Crystal  Symmetry  System  Functional  Remark  Result
MnSe  C2/m  neutral Se-on-Mn antisite, under +2% of biaxial strain in the (11-20) plane, 36-atom cell  PBEsol  doubtful  M$_{tot}$ per cell 3 μB
wurtzite GaN  P63mc  Zn substituting for Ga, 25% Zn  TASK  doubtful: the moment doesn't fit the electron count, so bands are partly filled on this k-mesh  M$_{tot}$ per cell 0.745 μB; maximum site-projected spin moment 0.263 μB
InGa3Se4  P3m1  Cd substituting for In, 1 in 4  r2SCAN+rVV10  doubtful  M$_{tot}$ per cell 0.001 μB; maximum site-projected spin moment 0.000 μB
perovskite potassium trifluoromagnesate  -  neutral missing Mg atom, 40-atom supercell  PBE  -  M$_{tot}$ per cell 1.98 μB; maximum site-projected spin moment 0.159 μB
Cd1 Mo1 O6 Sn1  P312, No. 149  neutral H interstitial, 27-atom supercell  PBE  -  M$_{tot}$ per cell 1 μB; maximum site-projected spin moment 0.312 μB
ZrSiC2  P3m1  As substituting for C (site 2 of 6), 1 in 24  BLYP  doubtful  M$_{tot}$ per cell 0.308 μB; maximum site-projected spin moment 0.022 μB
low cristobalite (silicon(IV) oxide)  -  neutral missing Si atom, 24-atom supercell  PBEsol  -  M$_{tot}$ per cell 3.999 μB
nitrate of potash  R3m, No. 160  Ba-for-K substitution, site fraction 1/7  PBEsol  -  M$_{tot}$ per cell 0.967 μB; maximum site-projected spin moment 0.097 μB
Al1 Ga1 P2  R3m, No. 160  neutral missing Al atom, 28-atom supercell  PBE  doubtful: the moment doesn't fit the electron count, so bands are partly filled on this k-mesh  M$_{tot}$ per cell 1.669 μB; maximum site-projected spin moment 0.470 μB
Li1 N3 Na2 O6  Cm, No. 8  neutral missing Na atom, 24-atom supercell  r2SCAN  -  M$_{tot}$ per cell 1 μB; maximum site-projected spin moment 0.232 μB
antimony selenide iodide  Pnma, No. 62  Te-for-I substitution, site fraction 1/8  r2SCAN+D4  -  M$_{tot}$ per cell 1 μB; maximum site-projected spin moment 0.393 μB
In3Ga2Al3N8  Pm  C substituting for N (site 5 of 8), 6.25% C  r2SCAN  doubtful: two programs disagree under PBEsol  M$_{tot}$ per cell 0.997 μB
Mn1 Rb2 S2  Ibam, No. 72  Bi-for-Mn substitution, site fraction 1/6  PBE  not the ground state  M$_{tot}$ per cell 26 μB; maximum site-projected spin moment 4.085 μB
C1 Cs1 N1 S1  Pnma, No. 62  B-for-C substitution, site fraction 1/8  PBEsol  -  M$_{tot}$ per cell 1 μB; maximum site-projected spin moment 0.352 μB
Cr3 Li1 O8  Pnnm, No. 58  Mg-for-Li substitution, site fraction 1/4  r2SCAN+rVV10  not the ground state  M$_{tot}$ per cell 13 μB; maximum site-projected spin moment 2.329 μB
S4 Ti1 Zr1  P-3m1, No. 164  vanadium-for-Ti substitution, site fraction 1/4  r2SCAN+D3(BJ)-ATM  -  M$_{tot}$ per cell 1.007 μB; maximum site-projected spin moment 1.129 μB
C4 Si3 Sn1  P3m1, No. 156  neutral missing Si atom (site 2 of 3), -1.5% biaxial epitaxial strain on (0001) (ordered-phase indexing), 32-atom simulation cell  PBEsol  doubtful  M$_{tot}$ per cell 0.312 μB; maximum site-projected spin moment 0.062 μB
Mg2 O6 Si1 Sn1  R3, No. 146  Al-for-Si substitution, site fraction 1/7  PBEsol  -  M$_{tot}$ per cell 0.979 μB; maximum site-projected spin moment 0.043 μB
Ge5 N8 Si1  I-4, No. 82  neutral missing Ge atom (site 1 of 2), 28-atom supercell  PBEsol  -  M$_{tot}$ per cell 4 μB; maximum site-projected spin moment 0.258 μB
Mg1 O3 Zn2  P3m1, No. 156  Ni-for-Zn substitution (site 1 of 2), 12.5% Ni substitution  PW91  -  M$_{tot}$ per cell 2.042 μB; maximum site-projected spin moment 1.548 μB
Al1 Ga1 N2  R-3m, No. 166  C-for-N substitution, 12.5% C substitution  r2SCAN  -  M$_{tot}$ per cell 0.997 μB; maximum site-projected spin moment 0.176 μB
Al5 As1 Ga1 P5  Pmm2, No. 25  neutral P-on-Al antisite defect (next to 1 As and 3 P), 24-atom supercell  PBE+D3(BJ)  doubtful  M$_{tot}$ per cell 0.000 μB
α-LiH$_2$N  I-4, No. 82  C-for-N substitution, 25% C substitution  PBEsol  -  M$_{tot}$ per cell 1 μB
HfTiO4  I-4m2  Ga substituting for Ti, under -1.6% of biaxial strain in the (001) plane, 1 in 5  PBE+U  -  M$_{tot}$ per cell 1 μB; maximum site-projected spin moment 0.099 μB
dibarium titanate  I4/mmm, No. 139  neutral H interstitial, 35-atom supercell  revPBE  -  M$_{tot}$ per cell 1 μB; maximum site-projected spin moment 0.354 μB
LiZnP  F-43m  neutral Li-on-Zn antisite, 24-atom cell  r2SCAN  doubtful  M$_{tot}$ per cell 0.407 μB; maximum site-projected spin moment 0.031 μB
Ge3Si3N8  Cc  B substituting for Ge (site 1 of 3), 1 in 6  PBEsol  doubtful  M$_{tot}$ per cell 0.371 μB; maximum site-projected spin moment 0.045 μB
La3 O6 Y1  P3m1, No. 156  N-for-O substitution (site 3 of 6), site fraction 1/18  WC  -  M$_{tot}$ per cell 1 μB; maximum site-projected spin moment 0.687 μB
Mo2S3Se  P3m1  neutral Mo-on-S antisite (site 3 of 3), 24-atom cell  optB88-vdW  doubtful  M$_{tot}$ per cell 2 μB; maximum site-projected spin moment 1.756 μB
zinc-blende gallium monophosphide  -  neutral missing Ga atom, 32-atom supercell  revPBE  doubtful: the moment doesn't fit the electron count, so bands are partly filled on this k-mesh  M$_{tot}$ per cell 1.884 μB; maximum site-projected spin moment 0.334 μB
ε-indium(II) selenide  -  neutral missing In atom (site 2 of 2), 32-atom supercell  PBE+D3(BJ)  doubtful: the moment doesn't fit the electron count, so bands are partly filled on this k-mesh  M$_{tot}$ per cell 0.556 μB; maximum site-projected spin moment 0.039 μB
spinel cadmium selenochromite  -  Ti-for-Cr substitution, 12.5% Ti substitution  r2SCAN  -  M$_{tot}$ per cell 22 μB; maximum site-projected spin moment 3.206 μB